Computed values

With MS1, we obtain for Al3Se2 (R-3m) a density of states within about 0.2 eV of the Fermi level of 0.297 states/eV per atom.
Calculations on Y2Ga2Si2N (I4/mmm) with PBEsol yield a density of states within about 0.2 eV of the Fermi level of 0.417 states/eV per atom.
Calculations on BaNiGa2 (Cmcm) (under +2.25% shear between [001] and [010]) with r2SCAN yield a density of states within about 0.2 eV of the Fermi level of 0.563 states/eV per atom, an energy relative to the unstrained cell of 0.814 meV/atom and a shear stress of 0.532 GPa.
With TM, we obtain for WAu5 (Cmmm) a density of states within about 0.2 eV of the Fermi level of 0.794 states/eV per atom.
With LDA (VWN), we obtain for LiMgPtSb (F-43m) a density of states within about 0.2 eV of the Fermi level of 0.130 states/eV per atom.
Calculations on WTa2S4Se2 (P-6m2) ((0001)-plane biaxial strain: -3%) with r²SCAN+D3(BJ) yield a density of states within about 0.2 eV of the Fermi level of 0.515 states/eV per atom, an energy relative to the unstrained cell of 31.41 meV/atom and a mean in-plane stress, positive in tension of -8.587 GPa.
Calculations on Pd2CdIn5 (Amm2) (3 GPa) with PBEsol yield a density of states within about 0.2 eV of the Fermi level of 0.296 states/eV per atom.
Calculations on Gd4PtHg2Ga (Pmmm) (-2.25% strain along [010], no Poisson relaxation) with HISS yield a density of states within about 0.2 eV of the Fermi level of 0.517 states/eV per atom, a spin polarisation near the Fermi level of 27.19 %, a largest spin moment on one atom of 7.172 μB, an energy relative to the unstrained cell of 4.237 meV/atom and a uniaxial stress, positive in tension of -2.278 GPa.
With HSE06, we obtain for Ti3Co3Al2 (R32) (lattice parameters set to Mo3Co3Al2 values) a density of states within about 0.2 eV of the Fermi level of 0.525 states/eV per atom.
With HSE06, we obtain for LaFe2C2 (I4/mmm) a density of states within about 0.2 eV of the Fermi level of 0.329 states/eV per atom.
Calculations on Ba2Ag4In3Ga (P-4m2) (-0.5% uniaxial strain along [110]) with r2SCAN yield a density of states within about 0.2 eV of the Fermi level of 0.642 states/eV per atom, an energy relative to the unstrained cell of 0.051 meV/atom and a uniaxial stress, positive in tension of -0.112 GPa.
With PBEsol, we obtain for MnFeZrGe2 (I-4m2) (6 GPa) a density of states within about 0.2 eV of the Fermi level of 0.642 states/eV per atom, a spin polarisation near the Fermi level of -33.06 % and a largest spin moment on one atom of 2.180 μB.
Calculations on LaAg2Ga2 (I4/mmm) with LAK yield a density of states within about 0.2 eV of the Fermi level of 0.473 states/eV per atom.
Calculations on WSnPtS6 (P3m1) with r²SCAN+rVV10 yield a density of states within about 0.2 eV of the Fermi level of 0.162 states/eV per atom.
With PBEsol, we obtain for γ-TiCu (P4/nmm) (+2.25% shear strain between [110] and [001]) a density of states within about 0.2 eV of the Fermi level of 0.602 states/eV per atom, a mean Fermi velocity of 3.856 10⁵ m/s, an energy relative to the unstrained cell of 2.119 meV/atom and a shear stress of 2.175 GPa.
Calculations on Zr2WTi2C5 (R3m) with revTPSS yield a density of states within about 0.2 eV of the Fermi level of 0.256 states/eV per atom.
With HSE06, we obtain for Hf3B4 (Immm) (15 GPa) a density of states within about 0.2 eV of the Fermi level of 0.207 states/eV per atom.
With HSE06, we obtain for MoNi3 (Pmmm) a density of states within about 0.2 eV of the Fermi level of 0.530 states/eV per atom, a mean Fermi velocity of 5.040 10⁵ m/s, a shear modulus (Hill average) of 101.1 GPa, a Young's modulus (Hill average) of 266.3 GPa, an energy relative to the Pmmn structure of 94.13 meV/atom and a Poisson's ratio (Hill average) of 0.317.
With r2SCAN, we obtain for dihafnium sulfide (Hf2S) (P63/mmc) (under +1.5% shear between [0001] and [11-20]) a density of states within about 0.2 eV of the Fermi level of 0.424 states/eV per atom, an energy relative to the unstrained cell of 1.446 meV/atom and a shear stress of 1.586 GPa.
Calculations on NbTiMoO6 (P3m1) with HSE06 yield a density of states within about 0.2 eV of the Fermi level of 0.212 states/eV per atom, a spin polarisation near the Fermi level of -33.13 % and a largest spin moment on one atom of 0.435 μB.
Calculations on BaAl2SnO6 (P4/mmm) (at 12 GPa) with BEEF-vdW yield a density of states within about 0.2 eV of the Fermi level of 0.192 states/eV per atom.
Calculations on VAu (P4/mmm) (+3% uniaxial strain along [001]) with PBEsol yield a density of states within about 0.2 eV of the Fermi level of 1.146 states/eV per atom, a mean Fermi velocity of 3.575 10⁵ m/s, an energy relative to the unstrained cell of 5.478 meV/atom and a uniaxial stress, positive in tension of 4.652 GPa.
Calculations on rock-salt yttrium monoselenide (Fm-3m) with PBEsol yield a density of states within about 0.2 eV of the Fermi level of 0.489 states/eV per atom and a mean Fermi velocity of 8.536 10⁵ m/s.
Calculations on ZrPt3 (I4/mmm) with HSE06 yield a density of states within about 0.2 eV of the Fermi level of 0.282 states/eV per atom and a mean Fermi velocity of 6.628 10⁵ m/s.